{"compound": "CoMn2O3S3", "space_group": "Cm", "method": "rVV10", "average volume per atom [Å3/atom]": 14}
{"compound": "MoTa4 (0001)", "space_group": "R-3m", "system": "slab thickness = 9.4 Å", "method": "DFT-HSE06", "density of electronic states g(E) within roughly 0.2 eV on either side of the Fermi level [states/eV per atom]": 0.779}
{"compound": "Au4Ba2Ge3Mg", "space_group": "P-4m2", "system": "neutral Mg antisite on the Au site (site 3 of 3), 30-atom supercell, referenced to the pure elements", "method": "DFT-HSE06", "remark": "doubtful: it includes the strain energy of another functional's geometry", "energy of formation [eV]": 1.3}
{"compound": "Ba3Pb5", "space_group": "Cmcm", "system": "Ga at the Pb position (11-fold site), 1 in every 20 substituted", "method": "DFT (LDA)", "density of electronic states g(E) within roughly 0.4 eV on either side of the Fermi level [states/eV per atom]": 0.487}
{"compound": "Mg2Pd4Sc3", "system": "(0001) film, around 9 Å in thickness, indices relative to the ordered structure's axes, outermost Sc exchanged for Zr", "method": "DFT-PBEsol", "density of electronic states g(E) within roughly 0.2 eV on either side of the Fermi level [states/eV per atom]": 0.938}
{"compound": "Sr2GeO4", "space_group": "P21/c", "system": "Nb substituting for Ge, 1 in 4", "method": "DFT-r2SCAN", "unit-cell edge length a [Å]": 5.872, "length of lattice vector b [Å]": 7.234, "c-axis length [Å]": 11.21, "avg. dopant–NN distance (4 neighbors) [Å]": 1.940, "relative change in volume per atom [%]": 1.756}
{"compound": "CoFe6 (0001)", "space_group": "R-3m", "system": "slab thickness = 5.7 Å", "method": "BEEF-vdW", "density of electronic states g(E) within roughly 0.2 eV on either side of the Fermi level [states/eV per atom]": 0.883, "degree of spin polarisation around E_F [%]": -64.88, "largest local spin magnetic moment μ_spin [Bohr magnetons]": 2.849}
{"compound": "Al6Cu7", "space_group": "R-3m", "method": "DFT-PBEsol", "minimum optical phonon frequency ω_min at the Γ point (imaginary modes negative) [1/cm]": 54.49}
{"compound": "Al2Cu2NiPtTi2", "space_group": "P-4m2", "system": "Mn at the Ti position, 1 in every 8 substituted", "method": "DFT-PBEsol", "density of electronic states g(E) within roughly 0.4 eV on either side of the Fermi level [states/eV per atom]": 0.493, "degree of spin polarisation around E_F [%]": 5.30, "net spin magnetization integrated over the cell [Bohr magnetons]": 2.713, "largest local spin magnetic moment μ_spin [Bohr magnetons]": 3.358}
{"compound": "Pt6SbZn", "space_group": "P4/mmm", "system": "neutral Pt vacancy (next to 8 Pt, 2 Sb and 2 Zn), 32-atom host supercell", "method": "DFT-r2SCAN", "density of electronic states g(E) within roughly 0.4 eV on either side of the Fermi level [states/eV per atom]": 0.473}
{"compound": "tetragonal Cl3CsSr (100)", "system": "slab thickness = 7.8 Å", "method": "DFT-r2SCAN", "ionization potential [eV]": 7.1}
{"compound": "CrRh3", "space_group": "Pm-3m", "method": "SevenNet-l3i5 (machine-learned potential)", "average volume per atom [Å3/atom]": 14}
{"compound": "CaRh2Si2", "space_group": "I4/mmm", "system": "Al at the Si position, 1 in every 10 substituted", "method": "optB86b-vdW", "remark": "doubtful: it includes the strain energy of another functional's geometry", "substitution energy E_sub [eV]": 0.5}
{"compound": "GeRu2Ta", "system": "(100) film, film thickness ~8 Å, plane indexed on the ordered lattice", "method": "DFT (LDA)", "calculated energy band gap [eV]": 0.0}
{"compound": "BrCr2ITe2", "space_group": "Pmm2", "method": "HISS", "magnetization M [Bohr magnetons per atom]": 1.0}
{"compound": "Hf3Te8Ti", "space_group": "R-3m", "system": "sheet, 2-layer slab", "method": "rVV10", "remark": "doubtful", "density of electronic states g(E) within roughly 0.2 eV on either side of the Fermi level [states/eV per atom]": 0.283}
{"compound": "chalcopyrite P2SiZn", "space_group": "I-42d", "system": "Pt at the Si position, 1 in every 10 substituted", "method": "DFT-HSE06", "remark": "doubtful: it includes the strain energy of another functional's geometry", "substitution energy E_sub [eV]": 1.8}
{"compound": "NaTi2Cl6", "space_group": "P-31m", "system": "neutral Ti vacancy, 27-atom cell", "method": "DFT-HSE06", "calculated gap between the highest occupied and lowest unoccupied levels [eV]": 1.458, "net spin magnetization integrated over the cell [Bohr magnetons]": 5, "largest local spin magnetic moment μ_spin [Bohr magnetons]": 0.909}
{"compound": "Ge5SSe3Te", "space_group": "R3m", "system": "Ga at the Ge position (next to 3 S), 1 in every 20 substituted", "method": "DFT-HSE06", "calculated largest energy gap near the Fermi level [eV]": 0.448, "calculated gap between the highest occupied and lowest unoccupied levels [eV]": 0.000}
{"compound": "Br6Li3Lu", "space_group": "C2", "system": "neutral Lu vacancy, 50-atom host supercell", "method": "DFT-HSE06", "calculated largest energy gap near the Fermi level [eV]": 3.540, "calculated gap between the highest occupied and lowest unoccupied levels [eV]": 0.225, "net spin magnetization integrated over the cell [Bohr magnetons]": 1, "largest local spin magnetic moment μ_spin [Bohr magnetons]": 0.201}
{"compound": "C3La2MoW (010)", "space_group": "Cm", "system": "slab thickness = 8.5 Å", "method": "BEEF-vdW", "density of electronic states g(E) within roughly 0.2 eV on either side of the Fermi level [states/eV per atom]": 0.525}
{"compound": "Mg3Ag4Al", "space_group": "I4/mmm", "method": "r2SCAN+SOC", "remark": "doubtful: it includes the strain energy of another functional's geometry", "formation enthalpy [eV/atom]": -0.2}
{"compound": "WTiMo2S8", "space_group": "P3m1", "system": "neutral S vacancy (site 7 of 8), 36-atom cell, from the pure elements", "method": "optB88-vdW", "remark": "doubtful: it includes the strain energy of another functional's geometry", "energy of formation [eV]": 3.4}
{"compound": "CuH2O6Se2", "space_group": "P21/c", "system": "Li at the Cu position, 1 in every 4 substituted", "method": "LC-ωPBE", "remark": "not the ground state", "calculated gap between the highest occupied and lowest unoccupied levels [eV]": 3.619, "net spin magnetization integrated over the cell [Bohr magnetons]": 4, "largest local spin magnetic moment μ_spin [Bohr magnetons]": 0.767}
{"compound": "AsNi5", "space_group": "C2/m", "method": "r2SCAN+rVV10", "density of electronic states g(E) within roughly 0.4 eV on either side of the Fermi level [states/eV per atom]": 1.217}
{"compound": "Ag2Au5Pd2", "system": "(001) film, film thickness ~8 Å, plane indexed on the ordered lattice", "method": "optPBE-vdW", "WF [eV]": 5.0}
{"compound": "La2Cu2O5", "space_group": "Pbam", "system": "Co substituting for Cu, 1 in 8", "method": "r2SCAN+rVV10", "remark": "doubtful: the cells may be in different spin or electronic states, so their differences needn't come from the stated change", "substitution energy E_sub [eV]": -1.4}
{"compound": "O8SiSn6", "space_group": "I-4m2", "system": "Ti at the Sn position, 1 in every 12 substituted", "method": "DFT-HSE06", "remark": "doubtful: the moment doesn't fit the electron count, so bands are partly filled on this k-mesh", "calculated largest energy gap near the Fermi level [eV]": 1.449, "calculated gap between the highest occupied and lowest unoccupied levels [eV]": 0.000, "net spin magnetization integrated over the cell [Bohr magnetons]": 1, "largest local spin magnetic moment μ_spin [Bohr magnetons]": 0.767}
{"compound": "A15 GeMo3", "system": "Co at the Ge position, Co doping level: 25%", "method": "N12", "density of electronic states g(E) within roughly 0.4 eV on either side of the Fermi level [states/eV per atom]": 0.727, "degree of spin polarisation around E_F [%]": -9.45, "net spin magnetization integrated over the cell [Bohr magnetons]": 0.677, "largest local spin magnetic moment μ_spin [Bohr magnetons]": 0.597}
{"compound": "OSc6Sn2", "space_group": "Fm-3m", "method": "SOGGA", "density of electronic states g(E) within roughly 0.4 eV on either side of the Fermi level [states/eV per atom]": 1.147}
{"compound": "AgAl2Cu4Ni", "space_group": "R3m", "method": "SG4", "calculated energy band gap [eV]": 0.0}
{"compound": "GaNiPt4 (010)", "space_group": "Cmmm", "system": "slab thickness = 11.1 Å", "method": "DFT-PBEsol", "WF [eV]": 5.7}